First-principles data

We ran r2SCAN+rVV10 on a surface Hf atom (bonded to 6 O, and to O of the adsorbate; 2.0 Å below the adsorbate-free surface's top heavy atom) beside intact adsorbed acetone on (1̄11)-oriented monoclinic HfO₂ after surface hydroxylation (2.3 × 10¹⁴ terminal and 2.3 × 10¹⁴ bridging OH groups/cm²) (adsorption density 0.76 nm⁻²) (remark: a bond of the surface opens) and found that its length of the shortest hafnium–oxygen bond is 2.07 angstrom, its Hf-O bond length (max) is 2.30 angstrom and its Hf–O bond length to the adsorbate is 2.04 angstrom.